Formula; System; Method; Remark; Result
amorphous SiBCN network in which 8% of the atoms are hydrogen (simulation cell Si₂₈B₂₄N₅₄C₈H₁₀); reaction Si-N + NH3 → Si-NH2 + H-N of one molecule with one Si-N bond, one representative scissile bond of 1.67 Å making angles of 124° and 140° at N, first shells: 3 N and 1 C around the attacked Si, 3 Si around the leaving N; r2SCAN+rVV10; "the glass is a bond-switching model; other bonds change too; this glass's gap and easiest reactions may be those of defects; the attacked bond doesn't fully break"; "transition-state ΔZPE with respect to the free molecule and the bare glass 0.07 eV; ZPE correction to the reaction energy (from the gas-phase molecule and pristine glass) 0.18 eV"
amorphous SiO2; reaction Si-O + H2O → Si-OH + H-O of one molecule with one Si-O bond, at one 1.63 Å bond picked as typical, with the attacked Si bonded to 4 O, and the leaving O to 2 Si at an angle of 142° to the bond; r2SCAN+rVV10; "a learned potential made the glass; rough, as the saddle's unstable mode wasn't resolved"; transition-state ΔZPE with respect to the free molecule and the bare glass 0.05 eV